First-principles data

clean W(110) surface, reaction HfCl4 → HfCl3* + Cl* at a full inhibitor layer of butylamine (bound by BuNH2 → C4H10N* + ½ H2; 6.1 per nm²), less one molecule per cell,, 1.48 nm² cell
functional: r²SCAN+rVV10
remark: not checked against measurements; the inhibitors move aside, over an unknown barrier
ΔEr for forming the adsorbed products from the non-interacting reactants: 0.07 eV